hydroxyl-covered (0001) face of alpha-Al₂O₃ bearing 15.3 bridged OH groups per square nanometre, C atom (in C8H17Cu2N2; bonded to 3 H and C; C-C 1.51 Å) of the adsorbed product of the step O-H* + [Cu(iPr-amd)]2 → O-Cu2(iPr-amd)* + HiPr-amd (iPr-amd = N,N'-diisopropylacetamidinato), at a coverage of 0.73/nm² by r2SCAN+rVV10 (remark: the product may have lower forms) → C–H bond length 1.09 Å, z − z(top heavy atom of the adsorbate-free surface) 5.5 Å
bixbyite-structure Y₂O₃(111) slab, originally clean, partially S-exchanged (9.3 O per nm² replaced), 1.94 nm² surface cell by r2SCAN+rVV10 (remark: a rebuilt layer, which a real surface needn't reach) → back-bond scission count per cell 2
hydroxylated monoclinic ZrO₂ (1̄11) facet with 4.5 μ-OH groups per nm², C atom (in C3H9NOZr; bonded to 2 H, N and C) of the adsorbed product of the step (O)2Zr(NEtMe)2* + H2O → (O)2Zr(NEtMe)(OH)* + HNEtMe (earlier: Zr(NEtMe)4 binds at O-H and loses NEtMe as HNEtMe, then the grafted group loses NEtMe as HNEtMe to another O-H), at a coverage of 0.75/nm² by r2SCAN ΔSCF on r2SCAN+rVV10 geometries (remark: not checked against measurements; the product may have lower forms) → C 1s BE shift vs. the C bonded to C, N and 2 H in tetrakis(ethylmethylamino)zirconium vapour -0.47 eV, initial-state part of the C 1s shift (relative to C bonded to 2 H, N and C in gaseous Zr(NEtMe)4) 0.25 eV, final-state (screening) part of the C 1s shift (relative to C bonded to 2 H, N and C in gaseous Zr(NEtMe)4) -0.72 eV
Si(100)-(2×1), with one H on each dimer atom, band of the C-H stretch of CH bonded to two C (4 modes per cell) at the reacting site after the step Si-H* + CoCp2 → Si-C5H5* + CoH(C5H5), 1.2 nm² cell by r2SCAN+rVV10 (remark: the product may have lower forms) → intensity-weighted band centre (harmonic) 3197 cm-1, 0→1 transition wavenumber (Morse oscillator estimate) 3071 cm-1, ν̃_harm with H replaced by ²H 2368 cm-1
wurtzite AlN, Mo-for-Al substitution, charge +1, spin 1, about C3v symmetry, nucleus: Al with 4 N at 1.87 to 1.91 Å, 3.18 Å from the atom with the most spin, mean of 6 alike by PBEsol on HSE06 geometries → e²qQ/h of ²⁷Al 3.61 MHz, net unpaired spin inside the atomic Voronoi polyhedron 0.011 electrons
the reaction 2 WOF4(g) + 3/4 Si2H6(g) → W(s) + WO2F2(g) + 3/2 SiF4(g) + 9/4 H2(g) by CCSD(T) with measured sublimation enthalpies → ΔH_298K for the reaction -5.81 eV
alpha-quartz SiO₂, pair made of a Zr-for-Si substitution and a S-for-O substitution, charge +2, atom: Zr with 6 O at 1.89 to 2.49 Å and 1 S at 3.02 Å, part of the defect by r2SCAN → ground-state partial charge on zirconium from Bader analysis 2.64 e
reconstructed amorphous InGaZnO₄ with OH, then OH replaced by Br at 6.9 per nm², recoil ejection of InBr from the surface, InBr kicked collectively along the outward normal, 3 In–O + 2 In–Br bonds to the surface, In depth 1.83 Å below the top atom, cell area 1.16 nm², 0 K by r2SCAN molecular dynamics (remark: not checked against measurements; may be off, as the trajectory didn't conserve energy well; it passes close to another atom; a learned potential made the glass; the threshold for a recoil of one of its atoms alone could be quite different) → recoil energy threshold for removal of In as InBr₂ 8.66 eV
a-Hf₀.₅Zr₀.₅O₂-coated a-SiO₂, Zr atom (bonded to 5 O at 1.88 to 2.31 Å; 4.2 Å from the defect's centre; 2.0 Å into the amorphous Hf0.5Zr0.5O2 from the interface) at an O vacancy (charge +2; 5.6 Å into the amorphous Hf0.5Zr0.5O2 from the interface) in a stack by r2SCAN ΔSCF on HSE06 geometries (remark: atoms' shifts narrowly missed their lab check; one small model of the interface; includes a wider rearrangement of the stack) → Zr 3d core-level shift relative to the same atom in the defect-free structure 0.18 eV
hydroxylated monoclinic HfO2(-111), with 2.3 terminal OH and 2.3 bridging OH per nm², surface O atom (bonded to H and Hf, and to Sn of the adsorbate; 0.1 Å above the adsorbate-free surface's top heavy atom) beside intact adsorbed Sn(NMe2)4, coverage 0.76 per nm² by HSE06 ΔSCF on r2SCAN+rVV10 geometries (remark: its lab check passed, but had no case like this; at best metastable, as a reacted form is lower) → O 1s binding energy (referenced to the vacuum level of the adsorbate-free surface, calibrated to one measured line) 536.53 eV, ΔEB(O 1s) relative to the substrate line 1.33 eV
an O vacancy in amorphous In2O3, 180-atom sample no. 2, Fermi level at the conduction band minimum, against ½O2 by HSE06 (relaxed in HSE06) (remark: a learned potential made the glass; not checked against measurements) → E_f at the most stable site (q = +2) 0.73 eV
2H-WSe₂ (P63/mmc) substitutionally doped with phosphorus to 6.7×10²⁰ cm⁻³ (2.08% of the selenium sites), layered bulk, neutral dopants in a periodic supercell, undoped r2SCAN+rVV10 lattice parameters, without SOC by TASK on r2SCAN+rVV10 geometries (remark: not checked against measurements) → band velocity at EF normalised to the undoped value after correction for band folding by the dopant array 0.95, Bloch spectral weight of the unfolded band at the Fermi level EF 75 %, P contribution to the band at the Fermi level 6.1 %, fraction of the band on the replaced host atom prior to doping, at the Fermi surface 0.5 %